| Compound | Case | Functional | Remark | Result |
|---|---|---|---|---|
| gas-phase ligand-exchange TS for IrH(CO)4 + Al(CH3)3 → Ir(CH3)(CO)4 + AlH(CH3)2 | along the singlet reaction coordinate | ωB97X-D3(BJ) | - | modulus of the imaginary frequency ω‡ 275 cm^-1; Hirshfeld fragment charge (first reactant) 0.38 e |
| transition state of the gas-phase ligand exchange Pt(acac)2 + BH3 → PtH(acac) + BH2OC(CH3)(CHC(CH3)(O)) | singlet path; acac: acetylacetonate | ωB97X-D3(BJ) | - | modulus of the imaginary frequency ω‡ 328 cm^-1; Hirshfeld fragment charge (first reactant) 0.35 e |
| the transition state of the gas-phase ligand exchange WF6 + Al(CH3)2Cl → WClF5 + Al(CH3)2F | singlet path, step 2 of 2 | ωB97X-V | - | modulus of the imaginary frequency ω‡ 104 cm^-1; Hirshfeld fragment charge (first reactant) -0.12 e |
| gas-phase ligand-exchange TS for SiF4 + AlH(CH3)2 → SiHF3 + Al(CH3)2F | S = 0 pathway, step 1 of 2 | ωB97X-D3(BJ) | - | modulus of the imaginary frequency ω‡ 67 cm^-1; Hirshfeld fragment charge (first reactant) 0.08 e |
| gas-phase ligand-exchange TS for VCl4 + Al(CH3)3 → V(CH3)Cl3 + Al(CH3)2Cl | reaction path with 2S+1 = 2 | ωB97X-D3(BJ) | - | modulus of the imaginary frequency ω‡ 70 cm^-1; Hirshfeld fragment charge (first reactant) 0.21 e; net spin population on the first reactant fragment 0.99 |
| gas-phase ligand-exchange TS for MoF5 + BH3 → MoHF4 + BH2F | doublet path, step 2 of 2 | ωB97X-D3(BJ) | - | modulus of the imaginary frequency ω‡ 82 cm^-1; Hirshfeld fragment charge (first reactant) -0.09 e; net spin population on the first reactant fragment 1.00 |
| transition state of the gas-phase abstraction Ni(dmap)2 + H → Ni(CH3N(CH3)CHCH(CH3)O)(dmap) + H2 | doublet path; dmap: 1-dimethylamino-2-propoxide | ωB97X-D3(BJ) | spin-contaminated | modulus of the imaginary frequency ω‡ 1306 cm^-1; Hirshfeld fragment charge (first reactant) 0.05 e; net spin population on the first reactant fragment 0.59 |
| transition state of the gas-phase reaction RuO4 + SiH(OSiH3)3 → RuO2(OSi(OSiH3)3)(OH) | singlet path; second reactant: a molecular model of a hydride; surface modeled: silica | ωB97X-D3(BJ) | - | modulus of the imaginary frequency ω‡ 641 cm^-1; Hirshfeld fragment charge (first reactant) -0.03 e |
| gas-phase ligand-exchange TS for AlH(CH3)2 + SiH2Cl2 → AlH2(CH3) + SiHCl2CH3 | along the singlet reaction coordinate | ωB97X-D3(BJ) | - | modulus of the imaginary frequency ω‡ 151 cm^-1; aluminum–silicon interatomic distance for the additional bond joining the reactants 2.59 angstrom; Mayer bond order of the additional Al–Si bond between the two reactants 0.30; Hirshfeld fragment charge (first reactant) 0.09 e |
| gas-phase ligand-exchange TS for SiH2I2 + AlH3 → SiH3I + AlH2I | along the singlet reaction coordinate | ωB97X-D3(BJ) | - | modulus of the imaginary frequency ω‡ 58 cm^-1; silicon–aluminum interatomic distance for the additional bond joining the reactants 2.98 angstrom; Mayer bond order of the additional Si–Al bond between the two reactants 0.17; Hirshfeld fragment charge (first reactant) 0.07 e |
| the transition state of the gas-phase ligand exchange Rh(CH2CHCHCH2)Cp + Al(CH3)3 → Rh(CH2CHCHCH2)(CH3) + Al(CH3)2Cp | singlet path, step 1 of 2 | ωB97X-D3(BJ) | - | modulus of the imaginary frequency ω‡ 122 cm^-1; Hirshfeld fragment charge (first reactant) 0.27 e |
| gas-phase ligand-exchange TS for RhF6 + AlCl3 → RhClF5 + AlCl2F | quartet path, step 1 of 2 | ωB97X-D3(BJ) | - | modulus of the imaginary frequency ω‡ 32 cm^-1; length of the shorter additional bond between the reactants (F-Al) 1.78 angstrom; Mayer bond order of the shorter additional F-Al bond between the two reactants 0.69; F–Al bond length for the longer additional bond between the two reactants 1.80 angstrom; F–Al Mayer bond order (longer extra bond linking the reactants) 0.67; Hirshfeld fragment charge (first reactant) -0.52 e |
| transition state of the gas-phase oxidative addition RhCp(CO) + CH4 → RhH(CH3)Cp(CO) | S = 0 pathway, step 2 of 2 | ωB97X-D3(BJ) | - | modulus of the imaginary frequency ω‡ 844 cm^-1; Hirshfeld fragment charge (first reactant) 0.05 e |
| transition state of the gas-phase reaction Zr(N(CH3)2)4 + Si(NH2)4 → Zr(NHSi(NH2)3)(N(CH3)2)3 + HN(CH3)2 | singlet path; second reactant: a molecular model of an amino group; surface modeled: silicon nitride | ωB97X-D3(BJ) | another of the model's groups binds in the highest saddle, which may lie too low | modulus of the imaginary frequency ω‡ 1074 cm^-1; zirconium–nitrogen interatomic distance for the additional bond joining the reactants 2.45 angstrom; Mayer bond order of the additional Zr–N bond between the two reactants 0.37; Hirshfeld fragment charge (first reactant) -0.14 e |
| the transition state of the gas-phase ligand exchange WO2Cl2 + AlH3 → WH(O)2Cl + AlH2Cl | singlet path, step 2 of 2 | ωB97X-D3(BJ) | - | modulus of the imaginary frequency ω‡ 116 cm^-1; tungsten–aluminum interatomic distance for the additional bond joining the reactants 2.90 angstrom; Mayer bond order of the additional W–Al bond between the two reactants 0.25; Hirshfeld fragment charge (first reactant) -0.08 e |
| transition state of the gas-phase reaction Hf(N(CH3)2)3Cp + SiH(NH2)3 → HfH(N(CH3)2)2Cp + Si(NH2)3(N(CH3)2) | singlet path, step 2 of 2; second reactant: a molecular model of a hydride on nitride; surface modeled: silicon nitride | ωB97X-D3(BJ) | - | modulus of the imaginary frequency ω‡ 66 cm^-1; hafnium–nitrogen interatomic distance for the additional bond joining the reactants 2.38 angstrom; Mayer bond order of the additional Hf–N bond between the two reactants 0.45; hafnium–silicon interatomic distance for the additional bond joining the reactants 2.95 angstrom; Mayer bond order of the additional Hf–Si bond between the two reactants 0.17; Hirshfeld fragment charge (first reactant) -0.16 e |
| transition state of the gas-phase ligand exchange Co(acac)2 + BH3 → CoH(acac) + BH2OC(CH3)(CHC(CH3)(O)) | quartet path, step 1 of 2; acac: acetylacetonate | ωB97X-D3(BJ) | - | modulus of the imaginary frequency ω‡ 116 cm^-1; cobalt–boron interatomic distance for the additional bond joining the reactants 2.61 angstrom; Mayer bond order of the additional Co–B bond between the two reactants 0.14; Hirshfeld fragment charge (first reactant) 0.29 e; net spin population on the first reactant fragment 2.95 |
| the transition state of the gas-phase ligand exchange SiBr4 + AlH3 → SiHBr3 + AlH2Br | singlet path, step 2 of 2 | ωB97X-D3(BJ) | - | modulus of the imaginary frequency ω‡ 68 cm^-1; silicon–aluminum interatomic distance for the additional bond joining the reactants 2.93 angstrom; Mayer bond order of the additional Si–Al bond between the two reactants 0.17; Hirshfeld fragment charge (first reactant) -0.01 e |
| transition state of the gas-phase reaction Hf(CH3)2Cp2 + cyclo[CH2SiH2CH2SiH2] → Hf(CH2SiH2CH2SiH2CH3)(CH3)Cp2 | singlet path; second reactant: a molecular model of a carbosilane ring of two Si; surface modeled: a low-k organosilicate | ωB97X-D3(BJ) | another of the model's groups binds in the highest saddle, which may lie too low | modulus of the imaginary frequency ω‡ 182 cm^-1; hafnium–hydrogen interatomic distance for the additional bond joining the reactants 2.30 angstrom; Mayer bond order of the additional Hf–H bond between the two reactants 0.16; hafnium–silicon interatomic distance for the additional bond joining the reactants 3.06 angstrom; Mayer bond order of the additional Hf–Si bond between the two reactants 0.19; Hirshfeld fragment charge (first reactant) 0.19 e |
| gas-phase silylation TS for NbCl5 + SiHCl3 → Nb(SiCl3)Cl4 + HCl | along the singlet reaction coordinate | ωB97X-D3(BJ) | - | modulus of the imaginary frequency ω‡ 386 cm^-1; niobium–chlorine interatomic distance for the additional bond joining the reactants 3.05 angstrom; Mayer bond order of the additional Nb–Cl bond between the two reactants 0.23; niobium–hydrogen interatomic distance for the additional bond joining the reactants 2.10 angstrom; Mayer bond order of the additional Nb–H bond between the two reactants 0.14; Hirshfeld fragment charge (first reactant) -0.04 e |
| the transition state of the gas-phase ligand exchange Rh(CH2CHCH2)(CO)2 + AlCl3 → RhCl(CO)2 + Al(CH2CHCH2)Cl2 | singlet path, step 1 of 2 | ωB97X-D3(BJ) | - | modulus of the imaginary frequency ω‡ 107 cm^-1; Hirshfeld fragment charge (first reactant) 0.32 e |
| transition state of the gas-phase reaction Ru(C2H5)Cp(CO)2 + SiH3OH → Ru(OSiH3)Cp(CO)2 + C2H6 | singlet path; second reactant: a molecular model of a lone silanol, in its smallest model; surface modeled: silica | ωB97X-D3(BJ) | - | modulus of the imaginary frequency ω‡ 1103 cm^-1; ruthenium–hydrogen interatomic distance for the additional bond joining the reactants 1.97 angstrom; Mayer bond order of the additional Ru–H bond between the two reactants 0.14; Hirshfeld fragment charge (first reactant) 0.13 e |
| the transition state of the gas-phase reaction MoO2Br2 + Si(OCH3)(OSiH3)3 → MoO2(CH3O)Br + SiBr(OSiH3)3 | singlet path; second reactant: a molecular model of a methoxy group; surface modeled: silica | ωB97X-D3(BJ) | - | modulus of the imaginary frequency ω‡ 49 cm^-1; Hirshfeld fragment charge (first reactant) 0.09 e |
| transition state of the gas-phase reaction Hf(CH3)2Cp2 + HOSiH2OSiH2OH → Hf(OSiH2OSiH2OH)(CH3)Cp2 + CH4 | singlet path; second reactant: a molecular model of a pair of neighbouring silanols; surface modeled: silica | ωB97X-D3(BJ) | - | modulus of the imaginary frequency ω‡ 476 cm^-1; hafnium–hydrogen interatomic distance for the additional bond joining the reactants 2.22 angstrom; Mayer bond order of the additional Hf–H bond between the two reactants 0.15; Hirshfeld fragment charge (first reactant) 0.07 e |
| the transition state of the gas-phase reaction Hf(N(CH3)2)3Cp + HOSiH2OSiH2OH → Hf(OSiH2OSiH2OH)(N(CH3)2)3 + CpH | singlet path; second reactant: a molecular model of a pair of neighbouring silanols; surface modeled: silica | ωB97X-D3(BJ) | another of the model's groups binds in the highest saddle, which may lie too low | modulus of the imaginary frequency ω‡ 1256 cm^-1; hafnium–oxygen interatomic distance for the additional bond joining the reactants 2.41 angstrom; Mayer bond order of the additional Hf–O bond between the two reactants 0.30; Hirshfeld fragment charge (first reactant) -0.08 e |
| the transition state of the gas-phase ligand exchange Ni(CH2CHCH2)Cp + Al(CH3)3 → Ni(CH2CHCH2)(CH3) + Al(CH3)2Cp | singlet path, step 1 of 2 | ωB97X-D3(BJ) | - | modulus of the imaginary frequency ω‡ 129 cm^-1; Hirshfeld fragment charge (first reactant) 0.23 e |
| transition state of the gas-phase abstraction Ru(CH2CHCHCH2)(PhEt) + Cl → Ru(cyclo[C(CH2CH2)CHCHCHCHCH])(CH2CHCHCH2) + HCl | doublet path; PhEt: ethylbenzene | ωB97X-D3(BJ) | - | modulus of the imaginary frequency ω‡ 960 cm^-1; Hirshfeld fragment charge (first reactant) 0.19 e; net spin population on the first reactant fragment 0.66 |
| the transition state of the gas-phase reaction HfCpCl3 + Si(OH)(CH3)(OSiH3)2 → Hf(OSi(CH3)(OSiH3)2)Cl3 + CpH | singlet path; second reactant: a molecular model of a silanol beside a methyl; surface modeled: a low-k organosilicate | ωB97X-D3(BJ) | another of the model's groups binds in the highest saddle, which may lie too low | modulus of the imaginary frequency ω‡ 1269 cm^-1; hafnium–silicon interatomic distance for the additional bond joining the reactants 3.52 angstrom; Mayer bond order of the additional Hf–Si bond between the two reactants 0.14; hafnium–hydrogen interatomic distance for the additional bond joining the reactants 2.32 angstrom; Mayer bond order of the additional Hf–H bond between the two reactants 0.19; Hirshfeld fragment charge (first reactant) -0.01 e |
| the transition state of the gas-phase silylation Ir(acac)(CO)2 + SiH2Cl2 → Ir(SiHCl2)(CO)2 + Hacac | singlet path, step 2 of 2; Hacac: acetylacetone (enol), acac: acetylacetonate | ωB97X-D3(BJ) | - | modulus of the imaginary frequency ω‡ 201 cm^-1; iridium–hydrogen interatomic distance for the additional bond joining the reactants 1.54 angstrom; Mayer bond order of the additional Ir–H bond between the two reactants 0.87; Hirshfeld fragment charge (first reactant) 0.08 e |
| transition state of the gas-phase protolysis Ir(C2H4)2Cp + HCOOH → Ir(C2H4)2(HCOO) + CpH | along the singlet reaction coordinate | ωB97X-D3(BJ) | - | modulus of the imaginary frequency ω‡ 1572 cm^-1; Hirshfeld fragment charge (first reactant) 0.04 e |
| transition state for the oxidative addition reaction RhCl(CO) + SiH4 → RhH(SiH3)Cl(CO) in the gas phase | along the triplet reaction coordinate | ωB97X-D3(BJ) | - | modulus of the imaginary frequency ω‡ 365 cm^-1; Hirshfeld fragment charge (first reactant) 0.07 e; net spin population on the first reactant fragment 1.61 |
| gas-phase ligand-exchange TS for TaBr5 + SiH2Cl2 → TaHBr4 + SiHBrCl2 | along the singlet reaction coordinate | ωB97X-D3(BJ) | - | modulus of the imaginary frequency ω‡ 52 cm^-1; tantalum–silicon interatomic distance for the additional bond joining the reactants 3.27 angstrom; Mayer bond order of the additional Ta–Si bond between the two reactants 0.16; Hirshfeld fragment charge (first reactant) 0.10 e |